Calculated properties

cubic SrTiO3 (Pm-3m) with Si on 6.25% of the Ti sites (1.0×10²¹ cm⁻³), periodic array of neutral dopants, at the undoped r2SCAN lattice, site symmetry m-3m / r2SCAN (remark: not checked against measurements) / mean nearest-neighbor distance of Si 1.839 Å / displacement of Si from the lattice site 0.00 Å / mean nearest-neighbor distance of the replaced atom in the undoped host 1.953 Å